Calculated properties

## Fe1 Sb1 Se3 [R3], -1.6% uniaxial strain along [11-20]
DFT-PBEsol results
mean transverse strain ε_trans: 0.652 %

## wurtzite AlN [P63mc], +0.75% uniaxial strain along [11-20]
DFT-PBEsol results
mean transverse strain ε_trans: -0.195 %

## O3 Sn1 Sr1 [R-3], -3% uniaxial strain along [0001]
DFT-PBEsol results
mean transverse strain ε_trans: 0.624 %

## C1 N2 Ti2 Zr1 [P3m1], +2% uniaxial strain along [1-100]
DFT-r2SCAN results
mean transverse strain ε_trans: -0.431 %

## 10H-SiC [P3m1], +2% uniaxial strain along [1-100]
DFT-r2SCAN results
mean transverse strain ε_trans: -0.253 %

## In1 Li1 O2 [I41/amd], +2% uniaxial strain along [001]
DFT-PBEsol results
mean transverse strain ε_trans: -0.425 %

## Ag3 Cu3 N2 [P-4m2], -1.5% uniaxial strain along [110]
DFT-PBE results
mean transverse strain ε_trans: 0.630 %

## alpha-quartz-type GaAsO4, -1.6% uniaxial strain along [11-20]
DFT-PBEsol results
mean transverse strain ε_trans: 0.425 %